Computed values

Cs2La2ZnCdTe6 in Amm2 | HSE06 | calculated band gap 2.41 eV